Computed values

Compound	Symmetry	System	Method	Remark	Result
Si(100)-(2×1), with one OH and one H on each dimer, and every OH on the same side of the row	-	reaction Mo(CO)6 → Mo(CO)5* + CO, 1.18 nm² cell	rev-vdW-DF2//r²SCAN+rVV10	r2SCAN+rVV10 missed its lab check on barriers	activation barrier (from the adsorbed state) 1.29 eV; transition-state energy (relative to the separated reactants) 0.89 eV
HfF4(100) with one added HfF4 unit	-	reaction Hf(acac)* + F* + Sn(acac)2(g) → Hf(acac)2* + SnF(acac)(g) at the added Hf atom (originally bonded to 6 F), surface unit cell of 1.52 nm²	r²SCAN+rVV10	not checked against measurements	reaction energy of the ligand's uptake -0.79 eV
TiAlN2	I41/amd	-	DFT (r2SCAN)	-	lattice constant a 4.155 Å; lattice constant c 8.318 Å
C	Fd-3m	in shear on (001) along [100], other stresses relaxed	DFT (r2SCAN)	this method missed its lab check; in r2SCAN an instability sets in before the peak	ideal shear strength (first peak of the true stress) 134.4 GPa; ratio of the ideal strength to the shear modulus 0.228